crystal & system & theory & remark & result \\
\hline
gaseous CuCp(OH)⁺ & triplet, cation of: (cyclopentadienyl)(hydroxo)copper & B2GP-PLYP-D3(BJ)//ωB97X-D3(BJ) & the singlet is spin-contaminated, so the true gap is probably about twice this & singlet–triplet splitting ΔE$_{ST}$ (singlet minus triplet, no ZPE) 0.14 eV \\
CsCl-type RhAl(110) with an ordered adlayer of one O atom per primitive surface cell & primitive surface cell & LAK + Boltzmann transport & the same calculation in r2SCAN missed its lab check on pure metals; the layer's order was imposed; the layer has no moiré or disorder to scatter from & 1 − p, with p the Fuchs specularity parameter (0 for specular reflection) 0.118; ⟨Δρ·d⟩ per surface, average over current directions, thick film 3.45 μΩ cm nm; (ρ − ρ$_{bulk}$)·d per surface of a thick film, current parallel to [001] 1.41 μΩ cm nm; (ρ − ρ$_{bulk}$)·d per surface of a thick film, current parallel to [1$\bar{1}$0] 5.53 μΩ cm nm \\